DFT results

According to one-shot HSE06 on r2SCAN+rVV10 orbitals and geometries, a free-standing (11-20) film of 11 cation layers cut from wurtzite (P63mc) GaN (bare) (remark: not checked against measurements) has a surface energy σ (mean of both faces) of 1.9 J/m² and an E − E_bulk(wurtzite, P63mc) of 304.4 meV per cation.

According to transition-state theory on rev-vdW-DF2//r2SCAN+rVV10, MoF6 adsorbed on a full inhibitor layer of bis(dimethylamino)dimethylsilane (bound by SiMe2(NMe2)2 → SiC4H12N* + C2H6N*; 1.3 per nm²) on bare W(110) (1.48 nm² cell, gas at 10 Pa) (remark: not checked against measurements; with estimated vibrations) has a log₁₀ of the equilibrium fractional surface coverage of the undissociated molecule at 400 °C, reactions excluded of 0.0.

According to ωB97M-V/SMD//B3LYP-D4 with no outer waters, [Cu(C7H3NO4)(H2O)]⁻(aq) (distorted T-shaped, singlet, ligand bound by 1 carboxyl O and 1 ring N; ligand, in any protonation state: dipicolinate) has an IAO charge on Cu of 0.73 e, an intrinsic atomic orbital charge on the dipicolinate ligand of -1.74 e, an OH2 ligand group charge from intrinsic atomic orbital analysis of 0.01 e and a partial charge on the most positive H atom from intrinsic atomic orbital analysis of 0.428 e.

At the DFT (r2SCAN) level, an O atom (bonded to 2 In and 1 Zn; 2.99 Å from the defect) at an O vacancy holding one H (charge -1; as H on metal; the missing O was bonded to 1 In, 1 Ga and 2 Zn; nearest metals Ga at 1.9 Å, In at 2.2 Å, Zn at 2.2 Å, Zn at 2.7 Å and Zn at 3.6 Å) in melt-quenched amorphous InGaZnO4 (quench rate 270 K/ps) (remark: not checked against measurements; a learned potential made the glass; it may ionize in a larger cell; metals trap two of the electrons, and in HSE06 such forms are almost never as stable as charge +1; without the cell's charged background, about 0.2 eV higher per unit of positive charge; with the core hole its sign may differ) shows an initial-state O 1s core-level binding energy shift relative to the O average in the defect-free film of 0.11 eV and an initial-state O 1s core-level binding energy shift relative to the same atom in the defect-free structure of 0.02 eV.

According to B3LYP-D4/C-PCM with no outer waters, the [Ba(C4H4O6)(H2O)7] species in an aqueous medium (distorted bicapped square antiprismatic, singlet, ligand bound by 2 alcohol OH and 1 carboxyl O, protonated at coordinated alcohol O ×2; ligand, in any protonation state: L-tartrate) has a shortest bond length from Ba to the ligand's alcohol OH of 2.847 Å, a longest bond length from Ba to the ligand's alcohol OH of 2.921 Å, a d(Ba–O_carboxyl) of 3.010 Å, a shortest Ba–O_w bond distance of 2.829 Å and a longest Ba–OH2 bond length of 2.921 Å.

At the DFT (PBEsol) level, a (111) SrTiO3/LaAlO3 perovskite SL (3/1 cation-plane stacking, zero stress, P1 symmetry, pseudocubic a ≤ b ≤ c) (remark: not checked against measurements; the cell is polar, so this may be a frozen ferroelectric's response; omits the quantum motion that keeps real SrTiO3 non-polar) shows a polarization P from ionic displacements and formal charges of 5.6 μC/cm2.

According to PBE0-D3(BJ)//ωB97X-D3(BJ), gaseous ReH3 (name: rhenium trihydride) (remark: the singlet is spin-contaminated, so the true gap may differ much; a ground state's spin is unsure) has a singlet energy relative to the quintet (without ZPE) of 0.56 eV.

At the HSE06 on r2SCAN geometries level, a Ga atom (bonded to 4 O at 1.83 to 1.87 Å) (the higher in coupling of 2 such) in amorphous In-Ga oxide (In:Ga = 1:1) (defect-free, quenched sample 3) (remark: such values missed their lab check; a learned potential made the glass) shows a C_Q(⁷¹Ga) of 10.1 MHz.

At the B2GP-PLYP-D3(BJ)//ωB97X-D3(BJ) level, the gas-phase dissociative ionization e⁻ + Hmmp → (CH3)2COH + CH2OMe⁺ + 2 e⁻ (parent molecule: 1-methoxy-2-methyl-2-propanol) (remark: this method's mean absolute error is over its lab check's limit) shows a thermodynamic threshold energy at 0 K of 10.38 eV.

At the optB88-vdW//rev-vdW-DF2 level, Al(CH3)I2 adsorbed on the Al-terminated Al3Ta(110) surface (remark: the same calculation in rev-vdW-DF2 missed its lab check on binding energies) shows an adsorption Gibbs free energy ΔG_ads(T, p) at T = 200 °C and p = 10 Pa, harmonic approximation of -0.78 eV, an adsorption Gibbs free energy ΔG_ads(T, p) at T = 300 °C and p = 10 Pa, harmonic approximation of -0.50 eV and an adsorption Gibbs free energy ΔG_ads(T, p) at T = 400 °C and p = 10 Pa, harmonic approximation of -0.22 eV.

At the B2GP-PLYP-D3(BJ)//ωB97X-D3(BJ) level, gaseous SiH(CF3) (name: hydrido(trifluoromethyl)silicon) shows an AEA of 1.72 eV.

According to ωB97M-V/C-PCM//B3LYP-D4, the aqueous cleavage of the Si-N bond of Si(NHSiH3)2F-NHSiH3 (a cluster model of silicon nitride) by NH2O⁻ (3 further explicit waters, etchant at 1 mol/L, associative path) (remark: this method missed its lab check) has a free energy of the pre-reaction complex with respect to the isolated reactants at 25 °C of 15.7 kJ/mol, a G(first intermediate, adduct) − G(separated reactants) at 25 °C of -25.7 kJ/mol, a Gibbs free energy of the second intermediate (adduct) relative to the separated reactants at 25 °C of 21.3 kJ/mol, a Gibbs free energy change from the isolated reactants to transition state 3 (silicon–nitrogen bond scission) at 25 °C of 33.7 kJ/mol and a Gibbs free energy of the product complex relative to the separated reactants at 25 °C of -58.1 kJ/mol.